DFT results

We ran learned potential, on a structure that it relaxed and DFT didn't on the (001) facet of KBa₃Cu₈S₈ (Pm) and found that its MLIP adsorption energy of H (MLIP-relaxed structure, no DFT relaxation) is 0.05 eV.

When the (0001) facet of Zr₃SeS₄ (R-3m) (slab: large) is calculated with learned potential, on a structure that it relaxed and DFT didn't, the MLIP adsorption energy of H (MLIP-relaxed structure, no DFT relaxation) is 1.06 eV, the MLIP adsorption energy of O (MLIP-relaxed structure, no DFT relaxation) is 0.56 eV and the MLIP adsorption energy of S (MLIP-relaxed structure, no DFT relaxation) is 1.69 eV.

When the (001) facet of Mg₂Pd₂Al (I4/mmm) is calculated with learned potential, on a structure that it relaxed and DFT didn't, the MLIP adsorption energy of H (MLIP-relaxed structure, no DFT relaxation) is -0.05 eV, the ML-potential ΔE_ads(CO) on the ML-relaxed, not DFT-relaxed, structure is -0.37 eV and the E_ads(H) − E_ads(CO) (ML potential energies and geometry, not DFT-relaxed) is 0.32 eV.

We ran learned potential, on a structure that it relaxed and DFT didn't on the (110) facet of ScAu₂In (Fm-3m) (slab: large) and found that its MLIP adsorption energy of H (MLIP-relaxed structure, no DFT relaxation) is -0.10 eV, its MLIP adsorption energy of S (MLIP-relaxed structure, no DFT relaxation) is -2.24 eV and its hydrogen adsorption energy minus sulfur adsorption energy from a machine-learning force field (MLFF), on an MLFF-optimised structure not optimised by DFT is 2.14 eV.

When the (100) facet of CoTe₃ (Im-3) (slab: large) is calculated with learned potential, on a structure that it relaxed and DFT didn't, the MLIP adsorption energy of H (MLIP-relaxed structure, no DFT relaxation) is 0.29 eV, the MLIP adsorption energy of S (MLIP-relaxed structure, no DFT relaxation) is 0.15 eV and the hydrogen adsorption energy minus sulfur adsorption energy from a machine-learning force field (MLFF), on an MLFF-optimised structure not optimised by DFT is 0.14 eV.

We ran learned potential, on a structure that it relaxed and DFT didn't on the (110) facet of CoRuGa₂ (Fm-3m) and found that its MLIP adsorption energy of H (MLIP-relaxed structure, no DFT relaxation) is -0.37 eV.

When the (01-12) facet of ScTa₂C₃ (P-3m1) (slab: large) is calculated with learned potential, on a structure that it relaxed and DFT didn't, the MLIP adsorption energy of H (MLIP-relaxed structure, no DFT relaxation) is -0.53 eV.

When the (001) surface of HfZrAg2 (P4mm) (slab: large) is calculated with learned potential, on a structure that it relaxed and DFT didn't, the MLIP adsorption energy of H (MLIP-relaxed structure, no DFT relaxation) is -0.19 eV, the ML-potential ΔE_ads(OH) on the ML-relaxed, not DFT-relaxed, structure is -0.82 eV and the E_ads(H) − E_ads(OH) (ML potential energies and geometry, not DFT-relaxed) is 0.63 eV.